- low-density a-InGaZnO$_4$ (ρ = 4.75 g/cm³), O atom (bonded to 2 In and 1 Ga; 2.99 Å from the defect) at interstitial H (charge -1; as a hydroxyl; nearest metals Ga at 2.3 Å, In at 2.6 Å, Zn at 3.0 Å, Ga at 3.1 Å and In at 3.1 Å): DFT (r2SCAN) (remark: such values missed their lab check; a learned potential made the glass; metals trap two of the electrons, and in HSE06 such forms are almost never as stable as charge +1) ¹⁷O quadrupolar coupling constant C_Q 5.17 MHz, electric field gradient asymmetry parameter 0.65